Calculated properties

[r²SCAN] KYGe2 in Cmcm, #63, spin-restricted: theoretical density = 4.11 g cm⁻³, cohesive energy Ec = 3.77 eV atom⁻¹, Fermi-level density of states = 0.174 per eV per atom
[r²SCAN] ZrFe4Al8 in I4/mmm, #139: largest atomic magnetic moment = 1.90 Bohr magnetons, saturation magnetisation μ_0M_s = 0.41 T, modulus of the electron spin polarization P(EF) = 9 %, lowest energy among non-FM spin configurations, referenced to FM = 14 meV per magnetic atom
[r2SCAN+rVV10] SnIr2O7 in C2/c, #15: net magnetization = 0.00 Bohr magnetons per atom
[r2SCAN+rVV10] Cu3SF in Amm2, #38: net magnetization = 0.00 Bohr magnetons per atom
[r2SCAN+rVV10] IrSF in Pnma, #62: V/N = 15.1 Å^3/atom
[r2SCAN+rVV10] Bi3InTe6 in C2/m, #12: energy relative to competing phases = 30 meV/atom, cohesive energy Ec = 2.81 eV atom⁻¹
[r²SCAN] AgZrO3 in Pc, #7: formation energy = -2.26 eV atom⁻¹
[r²SCAN] Ge5Si3O16 in P3_121, #152: compression modulus = 43 GPa